First-principles data

crystal, case, functional, remark, result
reaction ScCp2Cl* → ScCp2* + Cl* on Al/Sc-terminated Al3Sc(111), -, harmonic transition-state theory on optB88-vdW//rev-vdW-DF2, the same calculation in rev-vdW-DF2 missed its lab check on barriers, "base-10 logarithm of the forward reaction rate constant in s⁻¹ at 200 °C 9.5; base-10 logarithm of the forward reaction rate constant in s⁻¹ at 300 °C 10.0; base-10 logarithm of the forward reaction rate constant in s⁻¹ at 400 °C 10.4; log10 of the reverse rate constant in s⁻¹ at 300 °C, per site at unit coverages 10.8; log10 of the probability of reaction per surface impingement from the gas at 300 °C 0.0"
the reaction TaCp(CO)4* → Ta(cyclo[CCHCHCHCH])(CO)4* + H* on Al-terminated Al3Ta(110), -, harmonic transition-state theory on optB88-vdW//rev-vdW-DF2, the same calculation in rev-vdW-DF2 missed its lab check on barriers, "base-10 logarithm of the forward reaction rate constant in s⁻¹ at 200 °C -0.1; base-10 logarithm of the forward reaction rate constant in s⁻¹ at 300 °C 2.3; base-10 logarithm of the forward reaction rate constant in s⁻¹ at 400 °C 4.1; log10 of the reverse rate constant in s⁻¹ at 300 °C, per site at unit coverages -0.9; log10 of the probability of reaction per surface impingement from the gas at 300 °C -8.6"
the reaction Ru(C2H5)* → Ru(C2H4)* + H* on Ru(10-11), -, harmonic transition-state theory on rev-vdW-DF2, "this method missed its lab check on barriers; the barrier may be too low, as DFT didn't follow the whole path", "base-10 logarithm of the forward reaction rate constant in s⁻¹ at 200 °C 10.3; base-10 logarithm of the forward reaction rate constant in s⁻¹ at 300 °C 10.6; base-10 logarithm of the forward reaction rate constant in s⁻¹ at 400 °C 10.9; log10 of the reverse rate constant in s⁻¹ at 300 °C, per site at unit coverages 7.6"
"H-transfer step from adsorbed CH₃CH₂C to the Rh(211) surface, CH₃CH₂C* → CH₃CHC* + H*", -, harmonic transition-state theory on RPBE//rev-vdW-DF2, -, "base-10 logarithm of the forward reaction rate constant in s⁻¹ at 200 °C 6.3; base-10 logarithm of the forward reaction rate constant in s⁻¹ at 300 °C 7.4; base-10 logarithm of the forward reaction rate constant in s⁻¹ at 400 °C 8.2; log10 of the reverse rate constant in s⁻¹ at 300 °C, per site at unit coverages 8.3"
"F-transfer step from adsorbed SiHF₃ to the Ir(211) surface, SiHF₃* → SiHF₂* + F*", -, harmonic transition-state theory on rev-vdW-DF2, this method missed its lab check on barriers; it probably has a faster way to split; DFT didn't follow the whole path, "base-10 logarithm of the forward reaction rate constant in s⁻¹ at 200 °C 4.0; base-10 logarithm of the forward reaction rate constant in s⁻¹ at 300 °C 5.4; base-10 logarithm of the forward reaction rate constant in s⁻¹ at 400 °C 6.3; log10 of the reverse rate constant in s⁻¹ at 300 °C, per site at unit coverages 5.2; log10 of the probability of reaction per surface impingement from the gas at 300 °C -7.7"
aluminum-assisted abstraction MoO₂I₂* + Al* → MoO₂I* + AlI* on Mo(321) precovered with 5.4 Al per nm², surface cell area 1.11 nm², harmonic transition-state theory on r2SCAN+rVV10//rev-vdW-DF2, "the same calculation in rev-vdW-DF2 missed its lab check on clean surfaces' barriers; it may split as it lands; may be too fast, as any rise to the separated fragments isn't counted", "log10 of the forward rate constant in s⁻¹ at 200 °C, per site at unit coverages 11.1; log10 of the forward rate constant in s⁻¹ at 300 °C, per site at unit coverages 11.3; log10 of the forward rate constant in s⁻¹ at 400 °C, per site at unit coverages 11.5"
decomposition of chemisorbed or physisorbed NH₂CH₂CH₂N to surface-bound NHCH₂CH₂N and H on Al/Ni-terminated NiAl(110), -, harmonic transition-state theory on rev-vdW-DF2, this method missed its lab check on barriers, "base-10 logarithm of the forward reaction rate constant in s⁻¹ at 200 °C 4.0; base-10 logarithm of the forward reaction rate constant in s⁻¹ at 300 °C 5.7; base-10 logarithm of the forward reaction rate constant in s⁻¹ at 400 °C 6.8; log10 of the reverse rate constant in s⁻¹ at 300 °C, per site at unit coverages 5.2"
RuCl₄* + AlH₂* → AlH₂Cl* + RuCl₃* on RuAl(100) (Al termination), -, harmonic transition-state theory on optB88-vdW//rev-vdW-DF2, the same calculation in rev-vdW-DF2 missed its lab check on barriers, "log10 of the forward rate constant in s⁻¹ at 200 °C, per site at unit coverages 5.5; log10 of the forward rate constant in s⁻¹ at 300 °C, per site at unit coverages 6.8; log10 of the forward rate constant in s⁻¹ at 400 °C, per site at unit coverages 7.7"
"H-transfer step from adsorbed CCHCHO to the Cu(111) surface, CCHCHO* → CCHCO* + H*", -, harmonic transition-state theory on rev-vdW-DF2, this method missed its lab check on barriers, "base-10 logarithm of the forward reaction rate constant in s⁻¹ at 200 °C 2.8; base-10 logarithm of the forward reaction rate constant in s⁻¹ at 300 °C 4.6; base-10 logarithm of the forward reaction rate constant in s⁻¹ at 400 °C 5.9; log10 of the reverse rate constant in s⁻¹ at 300 °C, per site at unit coverages 9.7"
reaction Co(iPr-amd)* → Co* + iPr-amd* on Co/Si-terminated CoSi2(110), "iPr-amd: N,N'-diisopropylacetamidinate", harmonic transition-state theory on r2SCAN+rVV10//rev-vdW-DF2, the same calculation in rev-vdW-DF2 missed its lab check on barriers, "base-10 logarithm of the forward reaction rate constant in s⁻¹ at 200 °C 8.6; base-10 logarithm of the forward reaction rate constant in s⁻¹ at 300 °C 9.2; base-10 logarithm of the forward reaction rate constant in s⁻¹ at 400 °C 9.7; log10 of the reverse rate constant in s⁻¹ at 300 °C, per site at unit coverages 6.0"
elementary step SiBrI₃* + * → SiI₃* + Br* on TaSi₂(101̄2) with Si termination, -, harmonic transition-state theory on RPBE//rev-vdW-DF2, "further bonds break past the saddle; the reactant is unbound in this method, so this means little", base-10 logarithm of the forward reaction rate constant in s⁻¹ at 200 °C 11.8; base-10 logarithm of the forward reaction rate constant in s⁻¹ at 300 °C 11.9; base-10 logarithm of the forward reaction rate constant in s⁻¹ at 400 °C 12.0
decomposition of chemisorbed or physisorbed SiCl₂I₂ to surface-bound SiCl₂I and I on Co/Si-terminated CoSi(100), -, harmonic transition-state theory on r2SCAN+rVV10//rev-vdW-DF2, "the same calculation in rev-vdW-DF2 missed its lab check on barriers; an adsorbed state has a lower form, perhaps behind a barrier; the slab's lower magnetic state isn't used", base-10 logarithm of the forward reaction rate constant in s⁻¹ at 200 °C 10.6; base-10 logarithm of the forward reaction rate constant in s⁻¹ at 300 °C 10.9; base-10 logarithm of the forward reaction rate constant in s⁻¹ at 400 °C 11.2